First-principles data

DFT (r2SCAN) run on Cu3SiSeS3 (space group Cm) finished: product of resistivity and electron mean free path along the least favourable axis = 24.4 ×10⁻¹⁶ Ω m²
DFT (r2SCAN) run on HfNb₂Be₉ (space group R3̄m, no. 166) finished: product of resistivity and electron mean free path along the least favourable axis = 25.0 ×10⁻¹⁶ Ω m²
DFT (r2SCAN) run on Sc₃NbNi₈ (space group R3m, no. 160) finished: product of resistivity and electron mean free path along the least favourable axis = 25.8 ×10⁻¹⁶ Ω m²
DFT (r2SCAN) run on LaAl₂Ge₂ (space group P3̄m1, no. 164) finished: product of resistivity and electron mean free path along the least favourable axis = 71.7 ×10⁻¹⁶ Ω m²
DFT (r2SCAN) run on Sc₄Nb₂Sn₃N₃ (space group C2/c, no. 15) finished: product of resistivity and electron mean free path along the least favourable axis = 55.7 ×10⁻¹⁶ Ω m²
DFT (r2SCAN) run on MgZn₃Ga (space group P2₁/m, no. 11) finished: product of resistivity and electron mean free path along the least favourable axis = 19.6 ×10⁻¹⁶ Ω m²
DFT (r2SCAN) run on BaNiN (space group P4/mmm, no. 123) finished: product of resistivity and electron mean free path along the least favourable axis = 60.0 ×10⁻¹⁶ Ω m²
DFT (r2SCAN) run on Sc₅CrRu₆ (space group Immm, no. 71) finished: product of resistivity and electron mean free path along the least favourable axis = 13.0 ×10⁻¹⁶ Ω m², charge-current spin polarization P_j = -49 %
DFT (r2SCAN) run on Hf₃Pd₂N (space group Cmmm, no. 65) finished: product of resistivity and electron mean free path along the least favourable axis = 17.5 ×10⁻¹⁶ Ω m²
DFT (r2SCAN) run on Ag₃Zn₅ (space group Cmmm, no. 65) finished: product of resistivity and electron mean free path along the least favourable axis = 9.67 ×10⁻¹⁶ Ω m²
DFT (r2SCAN) run on Tb4Co3Ga16 (space group P4/mmm) finished: product of resistivity and electron mean free path along the least favourable axis = 101 ×10⁻¹⁶ Ω m²
DFT (r2SCAN) run on Mg3ZrAu2 (space group Pmc21) finished: product of resistivity and electron mean free path along the least favourable axis = 22.8 ×10⁻¹⁶ Ω m²
DFT (r2SCAN) run on Ge₁₁Si₁₈P₃ (space group P1, no. 1) finished: product of resistivity and electron mean free path along the least favourable axis = 83.7 ×10⁻¹⁶ Ω m²
r²SCAN+rVV10 run on Sn₃Bi (space group P4/mmm, no. 123) finished: product of resistivity and electron mean free path along the least favourable axis = 9.07 ×10⁻¹⁶ Ω m²
r²SCAN+rVV10 run on TiNbSe₄ (space group P2/m, no. 10) finished: product of resistivity and electron mean free path along the least favourable axis = 151 ×10⁻¹⁶ Ω m²
DFT (r2SCAN) run on Pd3Ga (space group Cmcm) finished: product of resistivity and electron mean free path along the least favourable axis = 15.0 ×10⁻¹⁶ Ω m²